First-principles data

Calculations on an O atom (bonded to 2 In and 2 Zn at 1.93 to 2.23 Å) (the higher in coupling of 2 such) in amorphous In-Zn oxide (In:Zn = 1:2) (defect-free, quenched sample 7) with r2SCAN meta-GGA (remark: such values missed their lab check; a learned potential made the glass; the sign means little, as η is near 1) yield a ¹⁷O quadrupolar coupling constant C_Q of 3.08 MHz and a quadrupolar asymmetry parameter η<sub>Q</sub> of 0.93.
With LAK on r2SCAN geometries, we obtain for an O atom (bonded to 1 In and 2 Ga; 2.68 Å from the defect) at an O vacancy (charge 0; the missing O was bonded to 1 In and 2 Ga; nearest metals Ga at 1.5 Å, In at 2.1 Å, Ga at 2.1 Å, In at 3.0 Å and In at 3.5 Å) in In-Ga-O in the amorphous phase (In:Ga at. ratio 2:1) (remark: such values missed their lab check; a learned potential made the glass) a ¹⁷O quadrupolar coupling constant C_Q of 5.56 MHz.
Calculations on an O atom (bonded to 4 In at 2.16 to 2.43 Å) in In-Zn-O in the amorphous phase (In:Zn at. ratio 2:1) (defect-free, quenched sample 3) with r2SCAN meta-GGA (remark: such values missed their lab check; a learned potential made the glass) yield a ¹⁷O quadrupolar coupling constant C_Q of 1.86 MHz and a quadrupolar asymmetry parameter η<sub>Q</sub> of 0.82.
With HSE06 on r2SCAN geometries, we obtain for an O atom (bonded to 4 In at 2.08 to 2.24 Å) in In-Zn-O in the amorphous phase (In:Zn at. ratio 5:1) (defect-free, quenched sample 3) (remark: such values missed their lab check; a learned potential made the glass) a ¹⁷O quadrupolar coupling constant C_Q of 1.14 MHz.